When TlMo₆O₁₇ (P3̄m1, #164) is calculated with DFT (r2SCAN), the transparency bandwidth above the lowest plasmon energy is 1.61 eV, the energy width of the hyperbolic regime is 0.64 eV, the metric chroma (C*) is 53, the CIELAB lightness is 38.7, the a* (redness/greenness) is 53 and the CIELAB yellow-blue coordinate b* is 1.
When delafossite LuAgO2 (R-3m) is calculated with DFT (r2SCAN), the calculated band gap is 2.48 eV.
We ran Boltzmann equation in r2SCAN on Cu₂ZnSiTe₂Se₂ (C2, #5) and found that its proportion of κL due to wave-like phonon tunnelling at 300 K (Boltzmann equation, r2SCAN) is 1.44 %, its r2SCAN Boltzmann-transport lattice thermal conductivity anisotropy (highest/lowest direction) at 300 K is 1.16, its κ_lat along the lowest-conductivity axis (T = 300 K, BTE, r²SCAN) is 5.20 W m⁻¹ K⁻¹, its mean phonon Γ/ω at 300 K (r2SCAN BTE) is 1.66 %, its κl,avg (300 K, phonon BTE, r2SCAN) is 5.73 W m⁻¹ K⁻¹ and its average lattice thermal conductivity at 300 K for a grain size of 20 nm (r2SCAN) is 1.44 W m⁻¹ K⁻¹.
We ran DFT (r2SCAN) on Sr₃Ni₄As₄ (Immm, #71) and found that its calculated density is 6.22 g/cm3, its energy above the lowest-energy combination of other phases is 42 meV per atom, its atomisation energy per atom is 4.00 eV per atom and its D(EF) is 0.61 per eV per atom.
When Rb₂TlSbBr₆ (Fm3̄m, #225) is calculated with r2SCAN+rVV10, the formation energy from the elements is -1.22 eV per atom.
We ran DFT (r2SCAN) on the (100) surface of Hf2Ni3P3 (Pnma) (no spin) and found that its work function is 3.79 eV.
We ran hybrid DFT (HSE06) on MgMoN₂ (P6₃/mmc, #194) and found that its calculated band gap is 1.22 eV.
We ran r2SCAN's bands fitted to HSE06's (with spin-orbit coupling) on SrCu₂GeSe₄ (Ama2, #40) and found that its band-gap energy of the bands employed, from HSE06 with spin-orbit coupling (SOC) is 1.70 eV.